pristine rhodium (111) substrate, surface Rh atom (bonded to H and 9 Rh; level with the adsorbate-free surface's top heavy atom; one of 6 alike) beside reacted SiH3(NMe2) (split into C2H6NSi (on Rh) and 3 × H (on Rh)), coverage 1.01 per nm² / PBEsol ΔSCF on r2SCAN+rVV10 geometries (remark: its lab check passed, but had no case like this; other products may be lower) / Rh 3d5/2 binding energy (referenced to the Fermi level, calibrated to one measured line) 306.82 eV / ΔBE(Rh 3d5/2) vs. the substrate peak -0.40 eV